wurtzite-type GaN with gadolinium substituted on 33.3% of the cation sites ((0001) growth plane, +3% biaxial strain, disorder represented by a single quasi-random Ga32Gd16N48 supercell) was studied in DFT-PBEsol (remark: not checked against measurements), where its squared thickness-mode coupling factor k_t² equals 12.8 %.
wurtzite-type AlN with yttrium substituted on 41.7% of the cation sites (stress-free, Al28Y20N48 SQS supercell, one configuration) was studied in DFT-r2SCAN (remark: the same calculation in r2SCAN+rVV10 missed its lab check), where its squared thickness-mode coupling factor k_t² equals 16.7 %.
Within DFT-PBEsol, Ca and V co-doped wurtzite AlN (33.3% and 16.7% of cation sites, respectively) (stress-free, Al24Ca16V8N48 SQS supercell, one configuration) (remark: the same calculation in r2SCAN+rVV10 missed its lab check) is found to have a squared thickness-mode coupling factor k_t² of 2.9 %.
phosphorus-substituted AlN in the wurtzite structure at an anion-site concentration of 8.33% (unstrained Al48P4N44 supercell) was studied in r2SCAN+rVV10 (remark: this method missed its lab check), where its squared thickness-mode coupling factor k_t² equals 6.5 %.